According to r2SCAN+rVV10, Ca₃AlSb₃ (space group Pnma, No. 62) (at 300 K) has a phononic part of the thermal conductivity of 1.9 W/mK, a lattice thermal conductivity κl in the absence of isotopic disorder of 1.9 W/mK, a lattice thermal conductivity at a grain size of 100 nm of 1.4 W/mK, a lattice contribution to the thermal diffusivity of 1.4 mm²/s, an isochoric heat capacity per unit volume of 1.35 MJ/(m³ K) and a heat-capacity-weighted relative anharmonic linewidth (% of phonon frequency) of 1.6.
According to r2SCAN+rVV10, Pb₂O₃ (space group R3̄, No. 148) (at 600 K) has a κL,a of 2.4 W/mK and a b-axis lattice thermal conductivity of 2.4 W/mK.
According to r²SCAN, CdO (space group I4/mcm, No. 140) (at 300 K) has a κL,a of 6.7 W/mK, a b-axis lattice thermal conductivity of 6.7 W/mK and a lattice thermal conductivity along [001] of 11 W/mK.
At the r²SCAN level, Ba₄Hf₃TiO₁₂ (space group Amm2, No. 38) (at 300 K) shows a κL,a of 4.6 W/mK, a b-axis lattice thermal conductivity of 6.2 W/mK and a lattice thermal conductivity along [001] of 6.1 W/mK.
At the r²SCAN level, Ba₂YF₇ (space group P2₁/c, No. 14) (at 300 K) shows a κL,a of 1.3 W/mK, a b-axis lattice thermal conductivity of 1.3 W/mK and a lattice thermal conductivity along [001] of 1.4 W/mK.
At the r²SCAN level, K₂PbO₃ (space group P6₃/mcm, No. 193) (at 600 K) shows a κL,a of 2.2 W/mK, a b-axis lattice thermal conductivity of 2.2 W/mK and a lattice thermal conductivity along [001] of 1.3 W/mK.
According to r²SCAN, hexagonal Mn3Ge (space group P63/mmc) (at 600 K) (remark: metallic, and in good metals electrons carry most of the heat; the lattice part leaves out scattering by electrons, so may be too high) has a κL,a of 4.8 W/mK, a b-axis lattice thermal conductivity of 4.8 W/mK and a lattice thermal conductivity along [001] of 5.0 W/mK.
At the r²SCAN level, beta-Bi₂O₃ (at 300 K) shows a κL,a of 1.2 W/mK, a b-axis lattice thermal conductivity of 1.2 W/mK and a lattice thermal conductivity along [001] of 1.3 W/mK.
At the r2SCAN+rVV10 level, Ag2MnP2S6 (space group C2/c) (at 300 K) shows a phononic part of the thermal conductivity of 1.1 W/mK, a lattice thermal conductivity κl in the absence of isotopic disorder of 1.1 W/mK, a lattice thermal conductivity at a grain size of 100 nm of 0.90 W/mK, a lattice contribution to the thermal diffusivity of 0.65 mm²/s, an isochoric heat capacity per unit volume of 1.75 MJ/(m³ K) and a heat-capacity-weighted relative anharmonic linewidth (% of phonon frequency) of 7.2.
At the r²SCAN level, TlBS₂ (space group R3̄m, No. 166) (at 300 K) shows a phononic part of the thermal conductivity of 0.85 W/mK, a lattice thermal conductivity κl in the absence of isotopic disorder of 0.86 W/mK, a lattice thermal conductivity at a grain size of 100 nm of 0.79 W/mK, a lattice contribution to the thermal diffusivity of 0.54 mm²/s, an isochoric heat capacity per unit volume of 1.56 MJ/(m³ K) and a heat-capacity-weighted relative anharmonic linewidth (% of phonon frequency) of 3.4.
At the r2SCAN+U level, Mg₂VF₆ (space group P4₂/mnm, No. 136) (at 600 K) shows a κL,a of 5.9 W/mK, a b-axis lattice thermal conductivity of 5.9 W/mK and a lattice thermal conductivity along [001] of 8.2 W/mK.
According to r2SCAN+rVV10, Sr₂Ca₂BiSbO (space group I4mm, No. 107) (at 600 K) has a κL,a of 2.0 W/mK, a b-axis lattice thermal conductivity of 2.0 W/mK and a lattice thermal conductivity along [001] of 0.86 W/mK.
At the r²SCAN level, β-AgGaO₂ (at 300 K) shows a κL,a of 0.74 W/mK, a b-axis lattice thermal conductivity of 1.0 W/mK and a lattice thermal conductivity along [001] of 0.88 W/mK.
According to r²SCAN, KCaBe₂(BO₃)₂F (space group P3̄1c, No. 163) (at 600 K) has a κL,a of 3.2 W/mK, a b-axis lattice thermal conductivity of 3.2 W/mK and a lattice thermal conductivity along [001] of 1.9 W/mK.
At the r2SCAN+U level, MnPtSbO6 (space group C2/c) (at 300 K) shows a κL,a of 15 W/mK, a b-axis lattice thermal conductivity of 15 W/mK and a lattice thermal conductivity along [001] of 7.1 W/mK.
According to r2SCAN+rVV10, NaSrAs (space group P6̄2m, No. 189) (at 300 K) has a κL,a of 2.5 W/mK, a b-axis lattice thermal conductivity of 2.5 W/mK and a lattice thermal conductivity along [001] of 3.3 W/mK.
At the r2SCAN+rVV10 level, As₂P (space group C2/m, No. 12) (at 300 K) shows a κL,a of 2.9 W/mK, a b-axis lattice thermal conductivity of 29 W/mK and a lattice thermal conductivity along [001] of 3.7 W/mK.
According to r²SCAN, marcasite LiO₂ (space group Pnnm, No. 58) (at 300 K) has a κL,a of 5.2 W/mK, a b-axis lattice thermal conductivity of 6.8 W/mK and a lattice thermal conductivity along [001] of 3.7 W/mK.
At the r²SCAN level, CsGa₃ (space group I4̄m2, No. 119) (at 300 K) shows a κL,a of 1.5 W/mK, a b-axis lattice thermal conductivity of 1.5 W/mK and a lattice thermal conductivity along [001] of 1.6 W/mK.
According to r2SCAN+rVV10, As2Se3 (space group P-1) (at 300 K) has a phononic part of the thermal conductivity of 0.81 W/mK, a lattice thermal conductivity κl in the absence of isotopic disorder of 0.82 W/mK, a lattice thermal conductivity at a grain size of 100 nm of 0.69 W/mK, a lattice contribution to the thermal diffusivity of 0.57 mm²/s, an isochoric heat capacity per unit volume of 1.42 MJ/(m³ K) and a heat-capacity-weighted relative anharmonic linewidth (% of phonon frequency) of 1.9. In experiments on As2Se3 (phase not stated), the thermal conductivity is 1.4 W/(m K) (298 K).
At the r²SCAN level, Y₂ZnS₄ (space group Pnma, No. 62) (at 600 K) shows a phononic part of the thermal conductivity of 2.2 W/mK, a lattice thermal conductivity κl in the absence of isotopic disorder of 2.2 W/mK, a lattice thermal conductivity at a grain size of 100 nm of 1.5 W/mK, a lattice contribution to the thermal diffusivity of 1.3 mm²/s, an isochoric heat capacity per unit volume of 1.69 MJ/(m³ K) and a heat-capacity-weighted relative anharmonic linewidth (% of phonon frequency) of 4.2.
At the r²SCAN level, Zn₂MnPd₂O₈ (space group C2/m, No. 12) (at 300 K) shows a phononic part of the thermal conductivity of 12 W/mK, a lattice thermal conductivity κl in the absence of isotopic disorder of 12 W/mK, a lattice thermal conductivity at a grain size of 100 nm of 6.2 W/mK, a lattice contribution to the thermal diffusivity of 4.2 mm²/s, an isochoric heat capacity per unit volume of 2.82 MJ/(m³ K) and a heat-capacity-weighted relative anharmonic linewidth (% of phonon frequency) of 1.8.
At the r²SCAN level, catamarcaite Cu₆GeWS₈ (at 600 K) shows a κL,a of 2.9 W/mK, a b-axis lattice thermal conductivity of 2.9 W/mK and a lattice thermal conductivity along [001] of 2.3 W/mK.
At the r²SCAN level, AuIn3O6 (space group P-1) (at 600 K) shows a κL,a of 4.0 W/mK, a b-axis lattice thermal conductivity of 4.2 W/mK and a lattice thermal conductivity along [001] of 3.1 W/mK.